Computed values

We ran r2SCAN on InBa₂O₃Cl [P4/nmm] and found that its enthalpy of formation is -2.59 eV per atom.
We ran r2SCAN on ThIrGe2 [Immm] and found that its enthalpy of formation is -0.88 eV per atom.
When Tl₂Zr₂C [P3̄m1] is calculated with r2SCAN, the enthalpy of formation is -0.51 eV per atom.
When rhombohedral LaAlO3 [R-3c] is calculated with r2SCAN+rVV10, the enthalpy of formation is -3.69 eV per atom. In the lab, LaAlO3 (R-3c) shows a formation enthalpy of -1801.6 kJ/mol, or -3.7345 eV/atom (perovskite, 298 K).
When HfLiGe [P4/nmm] is calculated with PBE, the enthalpy of formation is -0.53 eV per atom.
We ran r2SCAN on Dy6Ni16Ga7 [Fm-3m] and found that its enthalpy of formation is -0.54 eV per atom.
We ran r2SCAN on PdCa₃Si [C2/m] and found that its enthalpy of formation is -0.53 eV per atom.
We ran r2SCAN on InNi₂La₂ [P4/mbm] and found that its enthalpy of formation is -0.44 eV per atom.